Simulation summary

According to ωB97X-D3(BJ), gaseous B(AsH3)⁺ (singlet, cation of: (arsine)boron) has a B-As distance of 2.327 Å.
At the ωB97X-D3(BJ) level, gaseous B(AsH3) (name: (arsine)boron) shows a B-As distance of 2.280 Å.